Computed values

zincblende Ge0.5Si0.5, germanium-site palladium by r²SCAN => palladium Bader net charge at a total defect charge of 0 -1.03 e, palladium Bader net charge at a total defect charge of -1 -1.15 e, palladium Bader net charge at a total defect charge of -2 -1.31 e
amorphous HfO2 with 6.7 OH per 100 Å² of surface, (cyclopentadienyl)tris(dimethylamido)hafnium adsorbed on a full inhibitor layer of butyl(dimethylamino)dimethylsilane (bound by SiMe2(nBu)(NMe2) + H* → SiC6H15* + C2H7N; 2.5 per nm²), surface cell area 1.19 nm², p = 10 Pa by transition-state theory on ωB97M-V//r²SCAN+rVV10 (remark: not checked against measurements; one patch of a glass that a learned potential made; with estimated vibrations) => log10 of the equilibrium fractional coverage of the molecular (non-dissociated) precursor state at 250 °C, ignoring its reactions -7.6
bare Mo(110), Si atom (in H6NSi3; bonded to 2 H and N, and to 2 Mo of the surface; one of 3 alike) of reacted trisilylamine (split into H7NSi3 (on Mo) and 2 × H (on Mo)), coverage 0.89 per nm² by PBEsol ΔSCF on r²SCAN+rVV10 geometries (remark: not checked against measurements; other products may be lower) => Si 2p3/2 core-level shift (CLS) referenced to Si coordinated by 3 H and N in gas-phase SiH3(NSi2H6), aligned to the vacuum level by adding the adsorbate-free surface's work function -2.25 eV
atom of hydrogen bound to the Si termination of TiSi(210) (axes chosen so that b < c < a) by rev-vdW-DF2 => total net Bader charge summed over the adsorbate atoms -0.61 e, adsorption-induced work function shift Δφ for a surface area of 0.97 nm² per adsorbate -0.08 eV, largest harmonic frequency of the adsorbed species 1201 cm-1
the transition state in the aqueous oxidation of the Ge-H bond of Ge(SiH3)(OH)2-H (a cluster model of SiGe) by HO2⁻, 3 further explicit waters, etchant at 1 mol/L, one-step oxidation; at this point: Ge-O forms, H-O forms, Ge-H breaks and O-O breaks by B3LYP-D4/C-PCM => germanium–hydrogen separation along the bond to the leaving group 1.641 Å, unsigned wavenumber of the imaginary mode 749 cm-1, length of the forming Ge–O bond 2.015 Å, angle θ between the incipient bond and the bond to the leaving group (LG) 52 °
amorphous InGaZnO4, In atom (bonded to 5 O; 2.49 Å from the defect) at an O vacancy holding two H (charge 0; as two H on metals; the missing O was bonded to 1 Ga and 3 Zn; nearest metals Zn at 1.7 Å, Zn at 1.9 Å, Zn at 2.5 Å, Ga at 3.1 Å and In at 3.4 Å) by r²SCAN (remark: not checked against measurements; a learned potential made the glass; with the core hole its sign may differ) => In 1s binding energy shift without final-state effects, relative to the In average in the defect-free film 0.33 eV, initial-state In 1s core-level binding energy shift relative to the same atom in the defect-free structure 0.01 eV
NH2/NH-terminated β-Si3N4(0001) (6.0 and 6.0 nm⁻², respectively), etch step (*N)2Si(OH)2 + H2O(g) → (*N)Si(OH)3 + *NH (H2O breaking the Si-N back bond; once the site has reacted with 1 H2O; the site also has a dative bond to *NH2), cell area 1.50 nm² by transition-state theory on HSE06-D3(BJ)//r²SCAN+rVV10 (remark: r2SCAN+rVV10 missed its lab check on barriers; a higher saddle may lie on the way; a lower path may exist) => log10 of the gas-surface reaction rate per open site in s⁻¹ at 1 Torr and 25 °C, gas phase as the initial state -10.6, log10 of the gas-surface reaction rate per open site in s⁻¹ at 1 Torr and 250 °C, gas phase as the initial state -5.4, log10 of the gas-surface reaction rate per open site in s⁻¹ at 1 Torr and 600 °C, gas phase as the initial state -2.5, log10 k (k in s⁻¹) at 25 °C, starting from the adsorbed state -8.8, log10 k (k in s⁻¹) at 250 °C, starting from the adsorbed state 0.0, log10 k (k in s⁻¹) at 600 °C, starting from the adsorbed state 4.7
gas-phase reaction SiCl3(NCO)⁻ → SiCl3 + NCO⁻ by ωB97M-V//ωB97X-D3(BJ) (remark: not checked against measurements) => dissociation energy D_0 2.28 eV
rearranged form of α-cristobalite SiO2(101) with NH2, recoil ejection of H from the surface, outermost H coordinated to 1 N of the surface, kicked straight out along the normal, lateral cell area 1.63 nm², 0 K by r²SCAN molecular dynamics (remark: not checked against measurements) => estimated outward kinetic energy of the ejected H atom after a recoil of 5.469 eV 0.14 eV, estimated outward kinetic energy of the ejected H atom after a recoil of 7.439 eV 2.21 eV
dissociation of SnH2 into SnH and H in the gas phase by PBE0-D3(BJ)//ωB97X-D3(BJ) (remark: not checked against measurements) => BDE(0 K) 2.49 eV
(2×2)-O/Ru(0001) (0.25 ML, hcp hollow), N atom (in NH2; bonded to 2 H, and to 2 Ru of the surface) of the adsorbed product of the step NH3 → NH2* + H* (NH3 dissociates at a bond to H), coverage 0.99 × 10¹⁴ cm⁻² by r²SCAN ΔSCF on r²SCAN+rVV10 geometries (remark: not checked against measurements; the product may have lower forms) => N 1s binding energy shift relative to N bonded to 3 H in gas-phase NH3, with the work function of the adsorbate-free surface added -2.38 eV, N 1s binding-energy shift excluding final-state relaxation, with the pre-adsorption surface work function added (reference: N bonded to 3 H in gas-phase NH3) 2.30 eV, final-state (FS) term of the N 1s CLS (ref. N bound to 3 H in NH3 gas, adsorbate-free surface WF added) -4.68 eV
intermetallic NiAl [Pm-3m, cubic], (5 5 -1) face, off-axis (110), non-reconstructed, step termination of second-lowest PBEsol energy at midpoint μ, min. coordination 7 at Ni, Al deficiency of 0.5 atoms/period after accounting for bulk and terraces by r²SCAN+rVV10 on rescaled PBEsol geometries (remark: not checked against measurements) => surface energy per unit area (chemical potentials midway between the pure elements' limits) 2.26 J m⁻²
S–V pair (neutral atoms, isolated), lowest state identified, atoms colliding head-on, vs. initial relative kinetic energy by scalar-relativistic PBE0 (remark: not checked against measurements) => closest-approach distance at 1000 eV 0.4601 Å, closest-approach distance at 3000 eV 0.3017 Å
Pca2_1 Hf0.5Zr0.5O2:Al with 6.25% Al on the cation sublattice and 1.56% compensating plus 1.56% uncompensated V_O on the O sublattice, no applied stress, one quasirandom Hf15Zr15Al2O62 supercell, single-domain homogeneous reversal, Pbcm-mediated, O crossing from one side of the cation planes to the other by r²SCAN+rVV10 (remark: this method missed its lab check; real films switch at far lower fields) => intrinsic E_c from the steepest slope of the path (forward) 16.2 MV/cm, backward intrinsic coercive field (maximum-slope estimate from the switching path) 14.3 MV/cm
wurtzite-type GaN with magnesium substituted on 25% and niobium on 12.5% of the cation sites, fully relaxed, single Ga30Mg12Nb6N48 SQS by r²SCAN+rVV10 => CN_eff(N) 3.9, average bond distance of N to its bonded neighbors 1.974 Å
AlCl3 on clean GaN(10-10), adsorbed without dissociation, 1.01/nm² by HSE06-D3//r²SCAN+rVV10 (remark: not checked against measurements; counts from the monomer, though the vapour can be largely dimers; at best metastable, as a reacted form is lower in r2SCAN+rVV10) => adsorption energy, defined as E(adsorbate/surface) − E(surface) − E(free adsorbate) -3.75 eV